First-principles data

Formula & Symmetry & Theory & Volume [Å³ per atom] \\
\hline
Ge10SSeTe8 & C2/m & PBEsol & 24.6 \\
NiSn₄ & P3₁21 & BEEF-vdW & 24.1 \\